DFT results

Crystal, Symmetry, Theory, Shear modulus [GPa], Young's modulus [GPa]
intermetallic Pt3Hg2Ga, P6/mmm, r2SCAN, 44, 120
cesium scandium sulfide (Cs3Sc8S12), P2/m, r²SCAN+rVV10, 31, 77